Relaxed structures from a DFT study of MoF adsorbed on Si-terminated Mo3Si(110) precovered with 5.9 F per nm²

They can include metastable forms and reference structures, such as a clean host or a free molecule. Learned potentials proposed many of the starting structures, and made any amorphous part.

A slab (F9Mo49Si24), relaxed in rev-vdW-DF2 with the first 32 atoms held:
82
Lattice="11.9807 0 0 -3.9936 11.2955 0 0 0 22.5" pbc="T T F"
Si 5.99 0 6
Si 9.984 1.412 6
Si 1.997 2.824 6
Si 5.99 4.236 6
Si -1.997 5.648 6
Si 1.997 7.06 6
Si 5.99 8.472 6
Si -1.997 9.884 6
Mo 0.499 0.706 6.865
Mo 3.494 0.706 6.865
Mo -0.499 3.53 6.865
Mo 8.486 3.53 6.865
Mo 4.493 6.354 6.865
Mo 7.488 6.354 6.865
Mo 0.499 9.178 6.865
Mo 3.494 9.178 6.865
Mo 7.987 0.706 7.729
Mo 5.99 2.118 7.729
Mo 3.994 3.53 7.729
Mo 1.997 4.942 7.729
Mo 0 6.354 7.729
Mo -1.997 7.766 7.729
Mo 7.987 9.178 7.729
Mo 5.99 10.589 7.729
Mo 1.498 2.118 8.594
Mo 10.483 2.118 8.594
Mo 6.489 4.942 8.594
Mo 9.485 4.942 8.594
Mo 2.496 7.766 8.594
Mo 5.491 7.766 8.594
Mo -1.498 10.589 8.594
Mo 1.498 10.589 8.594
Si 3.996 1.396 9.433
Si 7.985 2.823 9.427
Si -0.018 4.252 9.448
Si 3.991 5.641 9.426
Si -0.022 8.445 9.414
Si 3.975 9.853 9.441
Si -3.99 11.292 9.434
Si 7.991 7.052 9.456
Mo 6.546 0.74 10.335
Mo 9.459 0.668 10.265
Mo 5.438 3.444 10.31
Mo 2.535 3.581 10.316
Mo 1.45 6.282 10.336
Mo -2.553 9.113 10.315
Mo 6.508 9.235 10.347
Mo -1.504 6.382 10.542
Mo 1.992 0.706 11.126
Mo -0.008 2.111 11.139
Mo 9.959 3.498 11.097
Mo 7.945 4.882 11.093
Mo 5.987 6.284 11.129
Mo 3.992 7.714 11.129
Mo 1.954 9.16 11.137
Mo -0.024 10.582 11.135
Mo 4.467 2.049 12.022
Mo 7.51 2.149 12.032
Mo 0.561 4.804 12.047
Mo 3.545 4.941 12.034
Mo 4.433 10.537 12.024
Mo 7.514 10.663 12.033
Mo 8.328 7.809 12.05
Mo -0.393 7.978 12.102
Si 2.022 6.992 12.75
Si 9.969 1.429 12.787
Si 2.028 2.786 12.844
Si 5.976 4.17 12.843
Si 5.927 8.501 12.79
Si -2.054 9.942 12.823
Si 2.02 11.289 12.852
Si -1.838 5.858 13.053
Mo 3.515 8.87 13.604
F 8.748 6.191 13.883
F -1.088 4.693 13.952
F -0.999 7.118 13.985
F 10.098 1.611 14.397
F 1.861 2.441 14.421
F 6.196 4.475 14.425
F -1.844 10.188 14.415
F 1.696 10.881 14.42
F 3.73 8.619 15.451

A slab (F9Mo49Si24), relaxed in rev-vdW-DF2 with the first 32 atoms held:
82
Lattice="11.9807 0 0 -3.9936 11.2955 0 0 0 22.5" pbc="T T F"
Si 5.99 0 6
Si 9.984 1.412 6
Si 1.997 2.824 6
Si 5.99 4.236 6
Si -1.997 5.648 6
Si 1.997 7.06 6
Si 5.99 8.472 6
Si -1.997 9.884 6
Mo 0.499 0.706 6.865
Mo 3.494 0.706 6.865
Mo -0.499 3.53 6.865
Mo 8.486 3.53 6.865
Mo 4.493 6.354 6.865
Mo 7.488 6.354 6.865
Mo 0.499 9.178 6.865
Mo 3.494 9.178 6.865
Mo 7.987 0.706 7.729
Mo 5.99 2.118 7.729
Mo 3.994 3.53 7.729
Mo 1.997 4.942 7.729
Mo 0 6.354 7.729
Mo -1.997 7.766 7.729
Mo 7.987 9.178 7.729
Mo 5.99 10.589 7.729
Mo 1.498 2.118 8.594
Mo 10.483 2.118 8.594
Mo 6.489 4.942 8.594
Mo 9.485 4.942 8.594
Mo 2.496 7.766 8.594
Mo 5.491 7.766 8.594
Mo -1.498 10.589 8.594
Mo 1.498 10.589 8.594
Si 0.005 0.001 9.434
Si 4.022 1.408 9.426
Si 7.958 2.833 9.423
Si -0.012 4.249 9.45
Si 4.01 5.634 9.444
Si 7.981 7.061 9.441
Si -0.017 8.448 9.411
Si 3.975 9.868 9.448
Mo 9.455 0.696 10.267
Mo 2.528 3.574 10.325
Mo 1.473 6.27 10.339
Mo -2.571 9.116 10.304
Mo 6.562 0.74 10.406
Mo 5.413 3.461 10.434
Mo -1.483 6.411 10.416
Mo 6.503 9.254 10.35
Mo 1.99 0.705 11.126
Mo 0.008 2.123 11.132
Mo 9.984 3.517 11.122
Mo 7.98 4.936 11.092
Mo 6.011 6.36 11.123
Mo 3.986 7.728 11.147
Mo 1.955 9.144 11.121
Mo -0.041 10.568 11.088
Mo 4.302 1.929 12.016
Mo 7.691 2.233 12
Mo -0.431 7.928 11.977
Mo 4.477 10.561 12.046
Mo 7.534 10.671 12.032
Mo 0.524 4.82 12.069
Mo 3.445 4.972 12.073
Mo 8.374 7.792 12.068
Si 10.028 1.419 12.833
Si 6.057 4.276 12.786
Si 9.963 5.617 12.816
Si 1.941 7.031 12.765
Si 5.944 8.532 12.783
Si -2.034 9.865 12.821
Si 2.066 11.13 12.773
Si 1.998 2.808 12.898
Mo 3.399 8.956 13.607
F 5.291 0.796 13.945
F 6.867 3.228 13.887
F 5.06 4.899 13.984
F -0.935 4.993 13.957
F 8.96 6.331 13.962
F 10.262 1.597 14.431
F -1.778 10.225 14.388
F 1.714 2.471 14.461
F 3.441 8.764 15.475

A slab (F9Mo49Si24), relaxed in rev-vdW-DF2 with the first 32 atoms held:
82
Lattice="11.9807 0 0 -3.9936 11.2955 0 0 0 22.5" pbc="T T F"
Si 5.99 0 6
Si 9.984 1.412 6
Si 1.997 2.824 6
Si 5.99 4.236 6
Si -1.997 5.648 6
Si 1.997 7.06 6
Si 5.99 8.472 6
Si -1.997 9.884 6
Mo 0.499 0.706 6.865
Mo 3.494 0.706 6.865
Mo -0.499 3.53 6.865
Mo 8.486 3.53 6.865
Mo 4.493 6.354 6.865
Mo 7.488 6.354 6.865
Mo 0.499 9.178 6.865
Mo 3.494 9.178 6.865
Mo 7.987 0.706 7.729
Mo 5.99 2.118 7.729
Mo 3.994 3.53 7.729
Mo 1.997 4.942 7.729
Mo 0 6.354 7.729
Mo -1.997 7.766 7.729
Mo 7.987 9.178 7.729
Mo 5.99 10.589 7.729
Mo 1.498 2.118 8.594
Mo 10.483 2.118 8.594
Mo 6.489 4.942 8.594
Mo 9.485 4.942 8.594
Mo 2.496 7.766 8.594
Mo 5.491 7.766 8.594
Mo -1.498 10.589 8.594
Mo 1.498 10.589 8.594
Si -0.001 -0.001 9.439
Si 3.99 1.41 9.444
Si 7.987 2.836 9.437
Si 0.003 4.25 9.423
Si 7.992 7.063 9.436
Si 4.003 9.892 9.417
Si 3.993 5.693 9.455
Si 0.022 8.454 9.456
Mo 9.443 0.658 10.318
Mo 6.539 0.791 10.307
Mo 5.426 3.497 10.326
Mo 2.48 3.58 10.298
Mo -1.439 6.405 10.332
Mo -2.52 9.113 10.32
Mo 6.542 9.247 10.34
Mo 1.466 6.282 10.476
Mo 1.995 0.681 11.128
Mo 0.005 2.113 11.142
Mo 9.995 3.537 11.142
Mo 8 4.942 11.126
Mo 6.037 6.362 11.145
Mo 4.022 7.849 11.14
Mo 2.008 9.253 11.083
Mo 0.008 10.599 11.145
Mo 4.488 2.076 12.028
Mo 7.509 2.184 12.028
Mo 3.584 4.997 12.031
Mo 8.494 7.733 12.044
Mo 4.453 10.583 12.023
Mo -0.532 7.836 12.057
Mo 7.546 10.654 12.054
Mo 0.346 4.712 12.155
Si 6.018 0.037 12.83
Si 9.967 1.41 12.818
Si 2.057 2.707 12.793
Si 9.9 5.662 12.841
Si 2.194 7.121 12.802
Si 6.026 8.529 12.754
Si 5.988 4.225 12.854
Si -1.996 9.872 12.854
Mo 4.557 6.605 13.612
F 1.033 7.599 13.919
F 0.508 4.88 14.041
F 10.178 1.701 14.398
F 2 2.482 14.39
F 6.241 4.684 14.43
F 9.639 5.403 14.415
F -1.852 10.242 14.427
F 1.812 11.005 14.406
F 4.34 6.848 15.459

A slab (F8Mo48Si24), relaxed in rev-vdW-DF2 with the first 32 atoms held:
80
Lattice="11.9807 0 0 -3.9936 11.2955 0 0 0 22.5" pbc="T T F"
Si 5.99 0 6
Si 9.984 1.412 6
Si 1.997 2.824 6
Si 5.99 4.236 6
Si -1.997 5.648 6
Si 1.997 7.06 6
Si 5.99 8.472 6
Si -1.997 9.884 6
Mo 0.499 0.706 6.865
Mo 3.494 0.706 6.865
Mo -0.499 3.53 6.865
Mo 8.486 3.53 6.865
Mo 4.493 6.354 6.865
Mo 7.488 6.354 6.865
Mo 0.499 9.178 6.865
Mo 3.494 9.178 6.865
Mo 7.987 0.706 7.729
Mo 5.99 2.118 7.729
Mo 3.994 3.53 7.729
Mo 1.997 4.942 7.729
Mo 0 6.354 7.729
Mo -1.997 7.766 7.729
Mo 7.987 9.178 7.729
Mo 5.99 10.589 7.729
Mo 1.498 2.118 8.594
Mo 10.483 2.118 8.594
Mo 6.489 4.942 8.594
Mo 9.485 4.942 8.594
Mo 2.496 7.766 8.594
Mo 5.491 7.766 8.594
Mo -1.498 10.589 8.594
Mo 1.498 10.589 8.594
Si 0.009 0.015 9.429
Si 3.99 1.41 9.438
Si 7.993 2.826 9.438
Si 0.001 4.239 9.425
Si 3.983 5.665 9.441
Si 7.986 7.058 9.441
Si 0.016 8.464 9.44
Si 3.997 9.881 9.435
Mo 9.447 0.644 10.325
Mo 6.544 0.766 10.315
Mo 5.446 3.467 10.307
Mo 2.518 3.597 10.332
Mo -1.445 6.398 10.335
Mo -2.545 9.114 10.319
Mo 6.547 9.264 10.293
Mo 1.43 6.259 10.395
Mo 1.998 0.697 11.125
Mo 0.009 2.124 11.145
Mo 9.989 3.541 11.143
Mo 7.98 4.939 11.126
Mo 6.006 6.352 11.145
Mo 4.011 7.786 11.141
Mo 1.998 9.21 11.136
Mo -0.001 10.598 11.133
Mo 4.479 2.065 12.016
Mo 7.521 2.163 12.02
Mo 3.576 4.975 11.998
Mo 8.454 7.728 12.04
Mo -0.494 7.849 12.008
Mo 4.457 10.562 12.046
Mo 7.534 10.658 12.048
Mo 0.347 4.722 12.175
Si 2.039 7.152 12.718
Si 6.045 8.56 12.676
Si 6.01 0.039 12.83
Si 9.972 1.415 12.817
Si 2.065 2.75 12.82
Si 5.974 4.188 12.822
Si 9.902 5.679 12.831
Si -2.007 9.871 12.818
F 0.451 4.849 14.068
F 2.122 7.133 14.33
F 10.184 1.683 14.401
F 1.957 2.423 14.399
F 6.169 4.543 14.393
F 9.627 5.441 14.405
F -1.809 10.156 14.402
F 1.796 11.018 14.406
